DFT results

| crystal | symmetry | case | functional | remark | result |
|---|---|---|---|---|---|
| Cd3ZnSe4 | R3m | - | DFT-HSE06 | - | volume 27.5 Å³ per atom |
| Zr2SnS5Se | #156 | under 3 GPa pressure | PET-OMAD-S+D3(BJ) (machine-learned potential) | - | volume 19.9 Å³ per atom |
| Ce2N2S | #164 | - | DFT-PBEsol | - | bulk modulus 125 GPa |
| Cu7Sn | #225 | - | GFN1-xTB (tight binding) | - | shear modulus (Hill average) 32.52 GPa; Young's modulus (Hill average) 88.00 GPa; elastic constant C11 124.4 GPa; elastic constant C12 87.67 GPa; elastic constant C44 47.65 GPa; Poisson's ratio (Hill average) 0.353 |
| GeSi3 | #59 | +1.5% isotropic strain within the (001) plane | DFT-r2SCAN | - | energy relative to the unstrained cell 4.781 meV/atom; mean in-plane stress, positive in tension 2.517 GPa |
| MgTaAu2 | #123 | cell parameters taken from MgTaIr2 | DFT-PBEsol | - | resistivity times mean free path, ρλ (in the basal plane) 6.390 10⁻¹⁶ Ω m²; resistivity times mean free path, ρλ (along c) 13.53 10⁻¹⁶ Ω m² |
| Mg6Au2Pd | #164 | - | DFT-HSE06 | doubtful: it includes the strain energy of another functional's geometry | formation energy -0.48 eV per atom |
| PbSi2Ge2 | #8 | - | DFT-r2SCAN | - | calculated band gap 0.00 eV |